First-principles data

Task: estimate the HSE06 hybrid DFT result for substitutional Ce on the Sn site in alpha-tin monoxide (remark: this charge state isn't settled).
Answer: nearest-neighbor Ce-O distance (charge state +1) 2.30 Å and off-center distance of the Ce dopant, charge state +1 0.05 Å

Task: estimate the HSE06 hybrid DFT result for substitutional Ce on the Hf site in zircon-type hafnium silicate.
Answer: nearest-neighbor Ce-O distance (charge state 0) 2.21 Å, off-center distance of the Ce dopant, charge state 0 0.00 Å, nearest-neighbor Ce-O distance (charge state -1) 2.28 Å and off-center distance of the Ce dopant, charge state -1 0.00 Å